[GGA-PBEsol] Hf5SnN6 (space group C2/m), (010)-plane biaxial strain: +1.2%: lattice constant a = 5.698 Å, b = 9.591 Å, lattice constant c = 5.701 Å, density = 12.37 g/cm3, ⟨d_NN⟩ = 2.234 Å, d_min(Hf–first shell) = 2.197 Å
[GGA-PBE] hexagonal lanthanum trichloride (space group P63/m), (0001)-plane biaxial strain: +1.2%: lattice constant a = 7.684 Å, lattice constant c = 4.328 Å, density = 3.681 g/cm3, ⟨d_NN⟩ = 2.947 Å, d_min(Cl–first shell) = 2.947 Å, longest Cl–X distance (X = first-shell neighbor) = 3.500 Å; vs lab value: unstrained LaCl3 (P63/m): density = 3.84 g/cm³ (given as specific gravity); unstrained LaCl3 (hexagonal, P63/m): a = 7.483, c = 4.364 Å
[GGA-PBEsol] CoCuAl2 (space group P4/mmm), 10 GPa: lattice constant a = 2.797 Å, lattice constant c = 5.828 Å, density = 6.427 g/cm3, ⟨d_NN⟩ = 2.434 Å, d_min(Al–first shell) = 2.411 Å, longest Al–X distance (X = first-shell neighbor) = 2.797 Å
[GGA-PBE] KNaH2S2 (space group Pm) (remark: doubtful): lattice constant a = 4.230 Å
[GGA-PBEsol] chalcopyrite CuGaSe2 (space group I-42d), -0.8% biaxial strain in the (001) plane: lattice constant a = 5.530 Å, lattice constant c = 11.19 Å, density = 5.653 g/cm3, ⟨d_NN⟩ = 2.391 Å, d_min(Ga–first shell) = 2.430 Å, longest Ga–X distance (X = first-shell neighbor) = 2.430 Å; vs lab value: unstrained CuGaSe2 (chalcopyrite, I-42d): a = 5.618, c = 11.01 Å (298 K), density = 5.56 g/cm³
[GGA-PBE] InSb (space group Pmmn): lattice constant a = 5.627 Å, b = 6.134 Å, lattice constant c = 3.267 Å, density = 6.967 g/cm3, ⟨d_NN⟩ = 3.067 Å, d_min(Sb–first shell) = 3.067 Å; vs lab value: InSb (zincblende, F-43m): density = 5.8 g/cm³ (300 K)
[GGA-PBE] Ca3Zn6As3BiP2 (space group P31m), uniaxial [11-20] strain of +0.8%: lattice constant a = 7.299 Å, lattice constant c = 7.074 Å, density = 5.104 g/cm3, ⟨d_NN⟩ = 2.604 Å, d_min(Zn–first shell) = 2.444 Å, longest Zn–X distance (X = first-shell neighbor) = 2.954 Å
[GGA-PBE] NiAs-type MoN (space group P63/mmc), +3% biaxial strain in the (0001) plane: lattice constant a = 2.944 Å, lattice constant c = 5.599 Å, density = 8.689 g/cm3, ⟨d_NN⟩ = 2.202 Å, d_min(Mo–first shell) = 2.202 Å, longest Mo–X distance (X = first-shell neighbor) = 2.202 Å; vs lab value: unstrained MoN (phase not stated): density = 9180 kg/m³
[r2SCAN meta-GGA] SnSi11 (space group C222), 3 GPa: lattice constant a = 2.677 Å, b = 6.817 Å, density = 3.733 g/cm3, ⟨d_NN⟩ = 2.477 Å, longest Sn–X distance (X = first-shell neighbor) = 2.798 Å, relative volume change = -2.772 %
[GGA-PBEsol] CoVO4 (space group Cmmm), (010)-plane biaxial strain: -1%: lattice constant a = 6.099 Å, b = 6.263 Å, lattice constant c = 2.777 Å, density = 5.444 g/cm3, ⟨d_NN⟩ = 1.848 Å, d_min(V–first shell) = 1.856 Å
[GGA-PBE] TaNb2N3 (space group Cm), (001)-plane biaxial strain: -1.5%: lattice constant a = 7.604 Å, b = 2.913 Å, lattice constant c = 5.928 Å, density = 10.57 g/cm3, ⟨d_NN⟩ = 2.202 Å, d_min(N–first shell) = 2.199 Å
[GGA-PBE] LuTiO3Cl (space group C2/m), (010)-plane biaxial strain: -1.6%: lattice constant a = 9.768 Å, b = 3.883 Å, lattice constant c = 9.466 Å, density = 5.892 g/cm3, ⟨d_NN⟩ = 2.065 Å, d_min(Lu–first shell) = 2.129 Å
[GGA-PBE] HfZrTiSiO8 (space group I-4m2), (001)-plane biaxial strain: +0.8%: lattice constant a = 6.798 Å, lattice constant c = 6.182 Å, density = 5.507 g/cm3, ⟨d_NN⟩ = 1.799 Å, d_min(Ti–first shell) = 1.804 Å, longest Ti–X distance (X = first-shell neighbor) = 1.804 Å
[GGA-PBE] Tl2LiInCl6 (space group P-3m1): lattice constant a = 7.227 Å, lattice constant c = 6.372 Å, density = 4.282 g/cm3, ⟨d_NN⟩ = 2.707 Å, d_min(In–first shell) = 2.540 Å, longest In–X distance (X = first-shell neighbor) = 2.540 Å
[GGA-PBE] NbMoRhCo (space group Pmmm), 7.5 GPa: lattice constant a = 3.791 Å, b = 3.823 Å, lattice constant c = 3.862 Å, density = 10.41 g/cm3, ⟨d_NN⟩ = 2.692 Å, average of the 12 shortest interatomic distances from the Nb site = 2.705 Å
[r2SCAN meta-GGA] W2MoS3Se3, 2D sheet: lattice constant a = 3.252 Å, b = 16.87 Å, ⟨d_NN⟩ = 2.445 Å, vertical height h between the lowest and highest atoms = 3.402 Å, d_min(Se–first shell) = 2.528 Å, longest Se–X distance (X = first-shell neighbor) = 2.546 Å
[PBE+U] Li2ZnFeF7 (space group Ima2): lattice constant a = 10.71 Å, b = 6.832 Å, lattice constant c = 7.659 Å
[GGA-PBE] Rb3Cl2Br (space group P-6m2), uniaxial [0001] strain of +2.4%: lattice constant a = 4.640 Å, lattice constant c = 12.82 Å, density = 2.830 g/cm3, ⟨d_NN⟩ = 3.406 Å, d_min(Br–first shell) = 3.487 Å, longest Br–X distance (X = first-shell neighbor) = 3.487 Å
[GGA-PBEsol] TaNbO5 (space group P2/m), uniaxial [010] strain of -0.75%: lattice constant a = 5.647 Å, b = 3.532 Å, lattice constant c = 12.00 Å, density = 4.911 g/cm3, ⟨d_NN⟩ = 1.856 Å, d_min(O–first shell) = 1.805 Å
[GGA-PBE] tungsten(IV) sulfide, 2D sheet: lattice constant a = 3.200 Å, b = 5.723 Å, ⟨d_NN⟩ = 2.427 Å, vertical height h between the lowest and highest atoms = 3.492 Å, d_min(W–first shell) = 2.404 Å, longest W–X distance (X = first-shell neighbor) = 2.776 Å
[GGA-PBE] germanium(II) sulfide, 2D sheet: lattice constant a = 3.632 Å, b = 4.538 Å, ⟨d_NN⟩ = 2.425 Å, vertical height h between the lowest and highest atoms = 2.572 Å
[GGA-PBE] Mg5Zn3O8 (space group R3m): lattice constant a = 3.012 Å, lattice constant c = 60.31 Å, density = 4.684 g/cm3, ⟨d_NN⟩ = 2.138 Å, d_min(O–first shell) = 2.107 Å, longest O–X distance (X = first-shell neighbor) = 2.201 Å
[GGA-PBEsol] copper(I) gallium oxide (space group Cmmm), input structure: orthorhombic Cmmm, polymorph 1: lattice constant a = 7.550 Å, b = 8.463 Å, lattice constant c = 3.085 Å, density = 5.568 g/cm3, ⟨d_NN⟩ = 1.910 Å, minimum nearest-neighbour distance for Cu = 2.030 Å; vs lab value: CuGaO2 (R-3m): density = 6.034 g/cm³ (X-ray)
[r2SCAN meta-GGA] InAl2As3 (space group P3m1), (0001)-plane biaxial strain: -2%: lattice constant a = 4.030 Å, lattice constant c = 10.20 Å, density = 4.555 g/cm3, ⟨d_NN⟩ = 2.468 Å, d_min(In–first shell) = 2.557 Å, longest In–X distance (X = first-shell neighbor) = 2.631 Å